DFT results

[DFT-PBEsol] wz-AlN with a cation-site Y concentration of 33.3%, (0001) thin film, in-plane biaxial strain -1%, one Al32Y16N48 quasirandom supercell, homogeneous ferroelectric switching along the path through the planar h-BN-like configuration (remark: not checked against measurements): polarization switching barrier = 352.2 meV per formula unit, ΔE(reversed − initial), same dopant site occupancy = 1.6 meV per formula unit